We ran HSEsol on ScPSe4 in C2/m and found that its calculated Eg^dir is 1.66 eV, its density ρ is 4.14 g/cm^3 and its E_hull (compound itself excluded from the hull) is 9 meV/atom. We ran r2SCAN+rVV10 on Pd2Se3 in Pmmn and found that its density ρ is 6.30 g/cm^3, its E_hull (compound itself excluded from the hull) is 35 meV/atom and its E_coh is 3.69 eV/atom. We ran r2SCANh on Hf₂Ga₃Lu₄CsO₁₅ in P3 and found that its calculated band-gap energy is 4.7 eV. We ran AMSET (on r2SCAN's bands) on PtSiS₃ in C2/m (wavelength: 355, thickness: 2000, diameter: 50, bias: 3, gap: HSE06, bands: semilocal, electron mobility: 300) (remark: with an input set by hand) and found that its photodiode hole mobility μh is 34.5 cm²/Vs. We ran r2SCAN on ordered Th₂Ge₀.₅Si₀.₅ in I422 and found that its ΔEf is -0.6 eV/atom. We ran r2SCAN on ScGaTi2TaSbO12 in Cm and found that its density ρ is 5.91 g/cm^3, its E_hull (compound itself excluded from the hull) is 35 meV/atom and its E_coh is 6.21 eV/atom. When a (101)-oriented FeSbO₃ surface in Cmc2₁ is calculated with r2SCAN+U (remark: may be polar), the surface energy is 0.8 J/m^2. We ran r2SCAN+rVV10 on Na₅Ge₂Se₅ in P1̄ and found that its density ρ is 3.67 g/cm^3, its E_hull (compound itself excluded from the hull) is 22 meV/atom and its E_coh is 3.24 eV/atom.